Simulation summary

When an isolated Cu adatom on Cu(111) with 0.25 ML of Ta substituted into the surface layer is calculated with r2SCAN+rVV10 (remark: the added element's arrangement is assumed), the nearest-neighbor Cu distance at the lowest-energy site is 2.34 Å, the elevation above the unadsorbed surface's outermost atom at the energetically lowest site is 1.46 Å, the Bader charge at the most stable site is -0.09 e and the adatom spin moment magnitude (Hirshfeld) at the preferred adsorption site is 0.00 μB.

We ran r2SCAN+rVV10 on Ru/Cu(2 ML)/Ir(111) (single adatom, pseudomorphic film) (remark: the adatom is metastable, as it's lower once it enters or rearranges the surface; it's partly embedded in the top layer; the added element's arrangement is assumed) and found that its nearest-neighbor Cu distance at the lowest-energy site is 2.34 Å, its elevation above the unadsorbed surface's outermost atom at the energetically lowest site is 0.95 Å, its Bader charge at the most stable site is -0.04 e and its adatom spin moment magnitude (Hirshfeld) at the preferred adsorption site is 2.02 μB.

We ran r2SCAN+rVV10 on a single copper adatom on the (110) surface of molybdenum whose outermost layer is 25 at.% copper (remark: the added element's arrangement is assumed) and found that its nearest-neighbor Cu distance at the lowest-energy site is 2.34 Å, its elevation above the unadsorbed surface's outermost atom at the energetically lowest site is 1.68 Å, its Bader charge at the most stable site is -0.25 e and its adatom spin moment magnitude (Hirshfeld) at the preferred adsorption site is 0.00 μB.